DFT results

As measured, AlTi3 (ε) has a formation enthalpy of -110 kJ/mol. With HSE06, we obtain for AlTi3 [Pmmn, No. 59] (remark: doubtful: it includes the strain energy of another functional's geometry) a formation energy of -0.29 eV per atom.